r2SCAN run on double perovskite Eu2MgIrO6 finished: stiffness coefficient c11 = 244 GPa, stiffness coefficient c12 = 133 GPa, stiffness coefficient c13 = 116 GPa, stiffness coefficient c22 = 223 GPa, stiffness coefficient c23 = 111 GPa, stiffness coefficient c33 = 280 GPa